Task: estimate the DFT-PBEsol result for the (001) surface of LuAgTe2 in P-421m (9.2 Å film).
Answer: γ_surf 0.3 J/m²

Q: What does DFT-r2SCAN give for the (001) surface plane of Pt4In in Imma, No. 74 (13.9 Å film)?
A: The γ_surf is 1.7 J/m².

Q: What does PET-OMAD-S+D3(BJ) (machine-learned potential) give for the (110) surface of YScN2 in I41/amd (9.9 Å film)?
A: The γ_surf is 2.9 J/m².

Q: What does PET-MAD-S 1.6 (machine-learned potential) give for the (100) surface plane of Hf3Al2 in P42/mnm, No. 136 (7.5 Å film)?
A: The γ_surf is 2.2 J/m².

Q: What does SevenNet-l3i5 (machine-learned potential) give for the (11-20) surface plane of Ti2NbAl3 in P-3m1, No. 164 (4.5 Å film)?
A: The γ_surf is 1.2 J/m².

Task: estimate the DFT-r2SCAN result for the (100) surface of UCoAs2 in P4/nmm (7.8 Å film) (remark: doubtful: it includes the strain energy of another functional's geometry).
Answer: γ_surf 1.2 J/m²

Q: What does r2SCAN+D3(BJ)+SOC give for the (110) surface plane of Pt3Ag2 in I4/mmm, No. 139 (5.9 Å film) (remark: doubtful: it includes the strain energy of another functional's geometry)?
A: The γ_surf is 2.1 J/m².

Q: What does DFT-HSE06 give for the (0001) surface plane of Mg4Pt2Ag in R-3m, No. 166 (14.2 Å film) (remark: doubtful: it includes the strain energy of another functional's geometry)?
A: The γ_surf is 0.9 J/m².

Q: What does DFT-HSE06 give for the (100) surface plane of Pd2Zn5 in P4/mbm, No. 127 (13.1 Å film) (remark: doubtful: it includes the strain energy of another functional's geometry)?
A: The γ_surf is 1.2 J/m².

Q: What does r2SCAN+D3(BJ) give for the (11-20) surface plane of BaGaGeH in P3m1, No. 156 (10.8 Å film)?
A: The γ_surf is 0.9 J/m².

Task: estimate the DFT (LDA) result for the (10-10) surface plane of ZrTi5 in P-62m, No. 189 (17.7 Å film) (remark: doubtful: it includes the strain energy of another functional's geometry).
Answer: γ_surf 2.2 J/m²

Task: estimate the DFT-PBEsol result for the (001) surface plane of LaSn in Cmcm, No. 63 (8.8 Å film).
Answer: γ_surf 0.9 J/m²

Task: estimate the r2SCAN+SOC result for the (100) surface plane of Pt8Ge in I4/mmm, No. 139 (8.3 Å film) (remark: doubtful: it includes the strain energy of another functional's geometry).
Answer: γ_surf 1.6 J/m²

Q: What does PET-OMat-S (machine-learned potential) give for the (110) surface plane of RuCo2Al in Fm-3m, No. 225 (6.1 Å film)?
A: The γ_surf is 2.0 J/m².

Task: estimate the vdW-DF3-opt2 result for the (10-10) surface plane of Ni3Cu5In4 in P-3m1, No. 164 (7.4 Å film) (remark: doubtful: it includes the strain energy of another functional's geometry).
Answer: γ_surf 1.3 J/m²

Task: estimate the DFT-HSE06 result for the (10-10) surface plane of YbNiAl in P-62m, No. 189 (17.1 Å film) (remark: doubtful: it includes the strain energy of another functional's geometry).
Answer: γ_surf 1.1 J/m²

Q: What does DFT-HSE06 give for the (110) surface of Ba3Au in Cmcm (4.2 Å film) (remark: doubtful: it includes the strain energy of another functional's geometry)?
A: The γ_surf is 0.4 J/m².

Task: estimate the SevenNet-0 (machine-learned potential) result for the (11-20) surface plane of Ba2AuCu in R3m, No. 160 (11.4 Å film).
Answer: γ_surf 0.3 J/m²

Q: What does MACE-MPA-0 (machine-learned potential) give for the (311) surface plane of CaF2-type PtAl2 (7.1 Å film)?
A: The γ_surf is 1.5 J/m².

Task: estimate the SevenNet-0 (machine-learned potential) result for the (11-20) surface plane of Ga3AlAs3Sb in R3m, No. 160 (4.1 Å film).
Answer: γ_surf 0.4 J/m²

Task: estimate the SOGGA result for the (010) surface plane of Hf3P in Cmcm, No. 63 (5.1 Å film) (remark: doubtful: it includes the strain energy of another functional's geometry).
Answer: γ_surf 2.2 J/m²

Task: estimate the WC result for the (100) surface plane of CaFeNiSi2 in I-4m2, No. 119 (9.7 Å film) (remark: doubtful: it includes the strain energy of another functional's geometry).
Answer: γ_surf 1.9 J/m²

Task: estimate the DFT (LDA) result for the (001) surface plane of scheelite-type NaReO4 (11.5 Å film) (remark: doubtful: it includes the strain energy of another functional's geometry).
Answer: γ_surf 0.3 J/m²

Q: What does PBEsol+D3(BJ) give for the (100) surface plane of In3BiSe in P21/m, No. 11 (13.0 Å film) (remark: doubtful: it includes the strain energy of another functional's geometry)?
A: The γ_surf is 0.8 J/m².